Simulation summary

Calculations on near-interface N_Si in SiO2/4H-SiC (polar faces) (0.6 Å into the 4H-SiC from interface 2, the C face, (000-1), of 4H-SiC against SiO2, at a site bonded to 4 C, Fermi level at the VBM of 4H-SiC, against N2 molecules and Si) with DFT-r2SCAN (remark: one site in one model; includes a wider rearrangement of the stack; its depth differs with its charge; not checked against measurements) yield a formation energy, charge state +2 of 2.09 eV.

Calculations on O-vacancy defect near the interface of an amorphous HfO2 film on amorphous In2O3 (d = 2.0 Å from interface 1 into a-HfO2, first shell 3 Hf / 1 In, E_F = E_V (a-In2O3), μ ref. O2 molecule) with HISS (remark: one site in one model; a lower state of another sort isn't counted; not converged with the cell's size; a lower structure may be missing; not checked against measurements) yield a formation energy, charge state +2 of -2.62 eV.